{"formula": "F-43m AlSb host with tellurium incorporated at 3.12% of the antimony lattice positions (5.4×10²⁰ cm⁻³)", "case": "periodic array of neutral dopants, at the undoped r2SCAN+rVV10 lattice, no spin-orbit coupling", "xc": "DFT-r2SCAN", "remark": "not checked against measurements; the sampled k-points may miss some valleys", "Fermi energy measured from the bottom of the conduction band in the dopant-free host with as many added electrons and a uniform neutralizing background [eV]": 0.181}
{"formula": "ZnO:Bi (P63mc, [Bi] = 1.2×10²¹ cm⁻³, 2.78% of Zn sites)", "case": "periodic array of neutral dopants, at the undoped r2SCAN lattice, no spin-orbit coupling", "xc": "LAK on r²SCAN geometries", "remark": "not checked against measurements", "Fermi energy measured from the bottom of the conduction band in the dopant-free host with as many added electrons and a uniform neutralizing background [eV]": 1.185}